DFT results

Calculations on the protolytic elimination of CH₃CHCH₂ from Rh(CH₂CHCH₂)₃ + HBr to form Rh(CH₂CHCH₂)₂Br in the gas phase with PW6B95-D3(BJ)//ωB97X-D3(BJ) (remark: the same calculation in ωB97M-V missed its lab check on transition metals' reaction enthalpies) yield an enthalpy change from reactants to products at 298 K of -70.6 kJ/mol.
With PBE0-D3(BJ)//ωB97X-D3(BJ), we obtain for the gas-phase ligand exchange Ta(CH3)2Br3 + Al(CH3)3 → Ta(CH3)3Br2 + Al(CH3)2Br (remark: not checked against measurements) an enthalpy change from reactants to products at 298 K of -19.2 kJ/mol.
Calculations on a near-interface Se vacancy in the amorphous Al₂O₃/monolayer WSe₂ stack (depth 1.5 Å in the WSe₂ monolayer from interface 2, 3 W neighbours) with HISS (remark: one site in one model; not converged with the cell's size; the same calculation in HSE06 missed its lab check) yield a Fermi level at the -1/-2 charge-state crossover, relative to the monolayer WSe₂ VBM of 1.80 eV.
With r²SCAN ΔSCF, we obtain for a Zn atom (with a share of the trapped electrons; neighbours O at 2.02, 2.12 and 2.18 Å; nearest metal Ga at 2.40 Å; 1.76 Å from the defect) at an O vacancy holding one H (charge -1; as H on metal; the missing O was bonded to 2 Ga and 1 Zn; nearest metals Zn at 1.8 Å, Ga at 1.9 Å, Ga at 2.1 Å, Zn at 2.7 Å and Ga at 3.4 Å) in Ga-Zn-O in the amorphous phase (Ga:Zn at. ratio 1:2) (remark: not checked against measurements; a learned potential made the glass; metals trap two of the electrons, and in HSE06 such forms are almost never as stable as charge +1; without the cell's charged background, about 0.2 eV higher per unit of positive charge) a Zn 2p core-level shift (CLS) from the mean Zn binding energy in the pristine film of 0.27 eV.